DFT results

Sc8FeAg2 in C2/m, No. 12
functional: DFT (r2SCAN)
DOS at EF: 0.42 per eV per atom